Computed values

formula  space group  system  functional  remark  isotropic ²⁷Al hyperfine coupling a [MHz]  axial ²⁷Al hyperfine coupling b (A∥ = a + 2b) [MHz]
wurtzite AlN  P63mc  S on N's site next to Ti on Al's site, charge 0, spin 1, about C3v symmetry, nucleus: Al with 4 N at 1.84 to 1.91 Å, 3.19 Å from the atom with the most spin, mean of 6 alike  DD-PBE0 on HSE06 geometries  the isotropic part lacks core polarization  2.50  0.49